Computed values

HSE gives S_N at an interfacial N dangling bond with Ga2Al back-bonds in SiO₂ on the polar faces of Al₀.₂₅Ga₀.₇₅N (1.1 Å into the Al0.25Ga0.75N from interface 2, the N face, (000-1), of Al0.25Ga0.75N against SiO2) (remark: one site in one model; not checked against measurements) a passivation reaction energy (negative if exothermic) exchanging atoms with orthorhombic S8 and N2 molecules (Fermi level at mid-gap of Al0.25Ga0.75N) of -1.51 eV.